{"compound": "Ca3MgPSbI2", "space_group": "#6", "method": "DFT (PBEsol)", "remark": "doubtful", "one-third of the trace of the high-frequency dielectric tensor": 6.936, "isotropically averaged refractive index n(λ → ∞)": 2.634}